First-principles data

At the PBEsol+SOC level, β-MoSi2 (space group P6222) shows a computed occupied-unoccupied gap of 0.032 eV.
At the DFT (PBEsol) level, GeSi3 (space group Pm) shows a computed occupied-unoccupied gap of 0.108 eV.
At the r2SCAN meta-GGA level, Nb2RuSi2 (space group C2/m, no. 12) shows a computed occupied-unoccupied gap of 0.000 eV.
According to AM05, neutral indium on the gallium site (In_Ga) (site 2 of 3) in InGa5Sb6 (space group R3, no. 146) (cell size N_atoms = 24) has a computed occupied-unoccupied gap of 0.000 eV.
At the r2SCAN+rVV10 level, a lead atom occupying a tin lattice site (Pb_Sn) in HfZr2SnSe8 (space group P-3m1, no. 164) (substituted fraction x = 1/4) shows a computed occupied-unoccupied gap of 0.058 eV.
At the DFT (PBEsol) level, an iron atom occupying a gallium lattice site (Fe_Ga) (site 5 of 5) in In2Ga5As5Sb2 (space group Cm, no. 8) (substituted fraction x = 1/15) shows a computed occupied-unoccupied gap of 0.000 eV.
At the HSE06 hybrid DFT level, neutral krypton in an interstitial position (Kr_i) in RbAu3Si (space group R3, no. 146) (cell size N_atoms = 35) shows a computed occupied-unoccupied gap of 0.000 eV.
According to DD-PBE0, a bismuth atom occupying a mercury lattice site (Bi_Hg) in Mg2CdHgTe4 (space group P3m1, no. 156) (substituted fraction x = 1/4) has a computed occupied-unoccupied gap of 0.000 eV.
According to DFT (PBEsol), a neutral arsenic vacancy defect (v_As) (next to 3 Al and 1 Ga) in In2GaAlAs4 (space group R3m, no. 160) (cell size N_atoms = 32) has a computed occupied-unoccupied gap of 0.000 eV.
At the DD-r2SCANH level, a neutral oxygen vacancy defect (v_O) (site 2 of 5) in BaUSi2O8 (space group Cmcm, no. 63) (cell size N_atoms = 24) shows a computed occupied-unoccupied gap of 2.452 eV and a cell spin magnetic moment of 2 μB.
At the r2SCAN+D3(BJ) level, a silicon atom occupying a boron lattice site (Si_B) (4-fold site) in B2NP (space group Pmn2_1, no. 31) (substituted fraction x = 1/32) shows a computed occupied-unoccupied gap of 0.000 eV.
At the BEEF-vdW level, a neutral iodine vacancy defect (v_I) (site 1 of 2) in PtBr2I2 (space group P-1, no. 2) (cell size N_atoms = 30) shows a computed occupied-unoccupied gap of 0.072 eV.
At the r2SCAN meta-GGA level, a bismuth atom occupying a tellurium lattice site (Bi_Te) (site 2 of 4) in Cd7Se3Te4 (space group R3m, no. 160) (substituted fraction x = 1/12) (remark: doubtful: the moment doesn't fit the electron count, so bands are partly filled on this k-mesh) shows a computed occupied-unoccupied gap of 0.000 eV.
According to rVV10, neutral lithium in an interstitial position (Li_i) in TiSn3S6Se2 (space group P3m1, no. 156) (cell size N_atoms = 36) has a computed occupied-unoccupied gap of 0.000 eV.
At the WC level, Si3Ge2Sn (space group Pm, no. 6) shows a computed occupied-unoccupied gap of 0.029 eV.
At the TM level, an arsenic atom occupying an antimony lattice site (As_Sb) in In2Ga2P3Sb (space group Pm, no. 6) (substituted fraction x = 1/4) shows a computed occupied-unoccupied gap of 0.000 eV.
According to HSE06 hybrid DFT, a bismuth atom occupying a selenium lattice site (Bi_Se) (next to 3 Ga) in a sheet of GaAlSe2 (Bi doping level: 25%) has a computed occupied-unoccupied gap of 0.000 eV.
At the DFT (PBEsol) level, Fe substituting for Zn (next to 3 Se and 1 Te) in Zn3Se2Te (space group C222) (1 in 12) shows a computed occupied-unoccupied gap of 0.000 eV.
According to r2SCAN0, a neutral oxygen vacancy defect (Va_O) (site 1 of 4) in MgV2P2O10 (space group C2/m, no. 12) (cell size N_atoms = 30) has a computed occupied-unoccupied gap of 1.429 eV, a cell spin magnetic moment of 6 μB and a highest spin magnetic moment among all atomic sites of 2.640 μB.
According to HSE06 hybrid DFT, a mercury atom occupying an indium lattice site (Hg_In) in LaPd6In (space group P4/mmm, no. 123) (substituted fraction x = 1/4) has a computed occupied-unoccupied gap of 0.000 eV.
According to DFT (PBEsol), an antimony atom occupying an arsenic lattice site (Sb_As) (8-fold site) in RbZn4As3 (space group P4/mmm, no. 123) (substituted fraction x = 1/12) has a computed occupied-unoccupied gap of 0.000 eV.
At the r2SCAN meta-GGA level, a neutral Li interstitial in TiSn2Pt2Se10 (space group P3m1) (45-atom cell) shows a computed occupied-unoccupied gap of 0.000 eV.
According to HSE12, a neutral tungsten vacancy defect (v_W) (site 2 of 2) in CuInW2O8 (space group P2, no. 3) (cell size N_atoms = 24) has a computed occupied-unoccupied gap of 0.942 eV, a cell spin magnetic moment of 2 μB and a highest spin magnetic moment among all atomic sites of 0.834 μB.
At the DD-r2SCANH level, Na substituting for Mg (site 2 of 2) in MgBiO3 (space group R3) (1 in 8) shows a computed occupied-unoccupied gap of 1.653 eV, a cell spin magnetic moment of 1 μB and a highest spin magnetic moment among all atomic sites of 0.186 μB.